LAK on r²SCAN geometries run on low-density amorphous InGaZnO4 (4.75 g/cm³), O atom (bonded to 1 Ga and 2 Zn; 3.47 Å from the defect) at interstitial H (charge -1; as a hydroxyl; nearest metals Ga at 2.3 Å, Zn at 2.5 Å, Ga at 2.7 Å, Ga at 2.8 Å and Zn at 3.0 Å) (remark: such values missed their lab check; a learned potential made the glass; it may ionize in a larger cell; metals trap two of the electrons, and in HSE06 such forms are almost never as stable as charge +1; includes a lasting rearrangement of the glass) finished: quadrupole coupling C_Q of ¹⁷O = 3.37 MHz